Computed values

Li6OsO6 (No. 148); r2SCAN meta-GGA; mean atoms-in-molecules (AIM) charge on Li 0.89 e; mean atoms-in-molecules (AIM) charge on Os 2.51 e; mean atoms-in-molecules (AIM) charge on O -1.31 e
Mn2Fe5Si8O24 (Pnnm); r2SCAN+U; shortest Si–O bond length 1.61 Å; shortest Fe–O bond length 1.94 Å; shortest Mn–O bond length 2.07 Å
Sc8P3NS4 (No. 166); r2SCAN meta-GGA; color coordinate L* 56; CIELAB a* -3; colour coordinate b* -8; C*ab 8
Rb2KTlBr4 (No. 10); HSE06 hybrid DFT; calculated Eg 4.61 eV
LaHf2Ir2 (I4/mmm); r2SCAN meta-GGA; average Bader volume of La 22.9 Å3; average Bader volume of Hf 15.2 Å3; average Bader volume of Ir 29.4 Å3
CsSbCl4 (No. 12); r2SCAN+rVV10; mean atoms-in-molecules (AIM) charge on Cs 0.88 e; mean atoms-in-molecules (AIM) charge on Sb 1.70 e; mean atoms-in-molecules (AIM) charge on Cl -0.65 e
In2P2S6 (No. 7); r2SCAN+rVV10; average Bader volume of In 22.2 Å3; average Bader volume of P 11.2 Å3; average Bader volume of S 28.5 Å3
Ag2Mo2O7 (P-1); r2SCAN + spin-orbit coupling; valence-band spin splitting 0.00 meV; linear-in-k valence-band spin-splitting parameter 0.00 eV Å; spin-splitting energy ΔE (CB) 0.00 meV; conduction band spin splitting parameter αc 0.00 eV Å